- orthorhombic Al5Co6Mn (space group Cmmm): r2SCAN ρλ product along the least favorable axis 45.9 ×10⁻¹⁶ Ω m²
- monoclinic Cu2Pt5Pd4 (space group C2/m): r2SCAN ρλ product along the least favorable axis 12.7 ×10⁻¹⁶ Ω m²
- CaNi2Al8 (space group Pbam): r2SCAN ρλ product along the least favorable axis 35.7 ×10⁻¹⁶ Ω m²
- orthorhombic AlFe2CrB4 (space group Pmmm): r2SCAN ρλ product along the least favorable axis 36.1 ×10⁻¹⁶ Ω m²